crystal & space group & system & theory & remark & result \\
\hline
Hg4Se3S & P-43m & - & HSE06 hybrid DFT & doubtful: it includes the strain energy of another functional's geometry & formation enthalpy -0.28 eV/atom \\
Mg2CdZnS4 & #156 & +1.2% biaxial strain in the (0001) plane & DSH & - & computed electronic band gap 3.74 eV \\